DFT results

With RPBE on r²SCAN geometries, we obtain for a K-on-Mo substitution (K$_{Mo}$) in Mo$_{2}$N in I4$_{1}$/amd (remark: not checked against measurements; the host's order may not be its lowest; the perfect host can distort, which makes this less sure) a dissolution energy of K with elemental bulk K and Mo as reference states of 3.15 eV.
Calculations on Bi on Ga's site in GaAlSb2 in P-4m2 (an ordered alloy, with the pure elements as reservoirs) with hybrid DFT (HSE06) (remark: not checked against measurements) yield an E$_{form}$ (E$_{F}$ at midgap) of 1.85 eV, a most stable charge state with the Fermi level at midgap of 0.00 e, a formation energy in the +2 charge state with the Fermi level at the valence band maximum of 1.26 eV, a formation energy in the +1 charge state with the Fermi level at the valence band maximum of 1.36 eV and a formation energy in the 0 charge state with the Fermi level at the valence band maximum of 1.85 eV.